Calculated properties

Formula  System  Method  Remark  Result
gas-phase abstraction W((CH3)3CN)2(N(CH3)2)2 + CH3 → W((CH3)3CN)2(CH3NCH2)(N(CH3)2) + CH4  -  PBE0-D3(BJ)//ωB97X-D3(BJ)  the same calculation in ωB97M-V missed its lab check on transition metals' reaction enthalpies  H(products) − H(reactants) at 298 K -65.6 kJ mol⁻¹
gas-phase reaction Ru(dmpd)2 + Si(NH2)4 → Ru(dmpd)(NH2) + Si(NH2)3(CH(C(CH2)(CH3))2)  second reactant: a molecular model of an amino group; surface modeled: silicon nitride; dmpd: 2,4-dimethylpentadienyl  r²SCAN-D4//ωB97X-D3(BJ)  not checked against measurements  H(products) − H(reactants) at 298 K 246.9 kJ mol⁻¹
gas-phase proton-transfer reaction Si(OCH₃)₄ + PH₃ → CH₃OSi(OCH₃)(PH₂)OCH₃ + CH₃OH  -  PBE0-D3(BJ)//ωB97X-D3(BJ)  -  H(products) − H(reactants) at 298 K 91.9 kJ mol⁻¹
gas-phase reaction HfCpCl3 + Si(OH)(OSiH3)3 → Hf(OH)Cl3 + Si(OSiH3)3(cyclo[CHCHCHCHCH])  second reactant: a molecular model of a lone silanol; surface modeled: silica  PBE0-D3(BJ)//ωB97X-D3(BJ)  not checked against measurements  H(products) − H(reactants) at 298 K 107.5 kJ mol⁻¹
the gas-phase ligand exchange ZrH3Cl + BH3 → ZrH4 + BH2Cl  -  r²SCAN-D4//ωB97X-D3(BJ)  not checked against measurements  H(products) − H(reactants) at 298 K 127.5 kJ mol⁻¹
homogeneous gas reaction in which TaH₂Cl₃ and AlH₃ swap ligands to yield TaH₃Cl₂ and AlH₂Cl  -  r²SCAN-D4//ωB97X-D3(BJ)  not checked against measurements  H(products) − H(reactants) at 298 K -5.9 kJ mol⁻¹
insertion reaction Ti(CH₃)Cl₃ + SiF₂ → Ti(SiClF₂)(CH₃)Cl₂ in the gas phase  -  CCSD(T)//ωB97X-D3(BJ)  the same calculation in ωB97M-V missed its lab check on transition metals' reaction enthalpies  H(products) − H(reactants) at 298 K -39.5 kJ mol⁻¹
gas-phase CH₃CH₂I activation by IrCl(CO)₂ through oxidative addition to yield Ir(C₂H₅)ClI(CO)₂  -  PW6B95-D3(BJ)//ωB97X-D3(BJ)  the same calculation in ωB97M-V missed its lab check on transition metals' reaction enthalpies  H(products) − H(reactants) at 298 K -114.3 kJ mol⁻¹
gas-phase proton-transfer reaction WO(NH₂)₂F₂ + NH₃ → WO(NH₂)₃F + HF  -  PBE0-D3(BJ)//ωB97X-D3(BJ)  the same calculation in ωB97M-V missed its lab check on transition metals' reaction enthalpies  H(products) − H(reactants) at 298 K 41.9 kJ mol⁻¹
protolysis reaction HfCl₄(g) + CH₃CH(CH₃)OH(g) → Hf(CH₃CH(CH₃)O)Cl₃(g) + HCl(g)  -  PW6B95-D3(BJ)//ωB97X-D3(BJ)  the same calculation in ωB97M-V missed its lab check on transition metals' reaction enthalpies  H(products) − H(reactants) at 298 K -9.2 kJ mol⁻¹
homogeneous gas reaction in which TaHCl₄ and BH₃ swap ligands to yield TaH₂Cl₃ and BH₂Cl  -  ωB97M-V//ωB97X-D3(BJ)  not checked against measurements  H(products) − H(reactants) at 298 K 42.8 kJ mol⁻¹; ΔG_rxn (100 °C, 1 bar) 36.4 kJ mol⁻¹; ΔG_rxn (200 °C, 1 bar) 34.7 kJ mol⁻¹; ΔG_rxn (300 °C, 1 bar) 33.1 kJ mol⁻¹; ΔG_rxn (400 °C, 1 bar) 31.5 kJ mol⁻¹
protolysis reaction AlH(CH₃)₂(g) + (CH₃)₃CNH₂(g) → Al((CH₃)₃CNH)(CH₃)₂(g) + H₂(g)  -  ωB97M-V//ωB97X-D3(BJ)  -  H(products) − H(reactants) at 298 K -84.8 kJ mol⁻¹; ΔG_rxn (100 °C, 1 bar) -62.1 kJ mol⁻¹; ΔG_rxn (200 °C, 1 bar) -56.0 kJ mol⁻¹; ΔG_rxn (300 °C, 1 bar) -50.2 kJ mol⁻¹; ΔG_rxn (400 °C, 1 bar) -44.5 kJ mol⁻¹